Calculated properties

We ran r²SCAN on amorphous Fe67.5P15C10V7.5 (remark: a learned potential made the glass) and found that its harmonic heat capacity (100 K) is 0.245 J/(g K), its harmonic heat capacity (150 K) is 0.344 J/(g K), its harmonic heat capacity (200 K) is 0.402 J/(g K), its harmonic heat capacity (250 K) is 0.437 J/(g K), its harmonic heat capacity (300 K) is 0.460 J/(g K) and its harmonic heat capacity (400 K) is 0.486 J/(g K). When glassy Al<sub>18.6</sub>Si<sub>18.6</sub>O<sub>57.7</sub>N<sub>5</sub> is calculated with r2SCAN+rVV10 (remark: a learned potential made the glass; this method failed its lab check; its conductivities tend to be low), the Allen-Feldman thermal conductivity (100 K) is 0.489 W/(m K), the Allen-Feldman thermal conductivity (150 K) is 0.724 W/(m K), the Allen-Feldman thermal conductivity (200 K) is 0.897 W/(m K), the Allen-Feldman thermal conductivity (250 K) is 1.02 W/(m K), the Allen-Feldman thermal conductivity (400 K) is 1.24 W/(m K) and the Allen-Feldman thermal conductivity (500 K) is 1.32 W/(m K).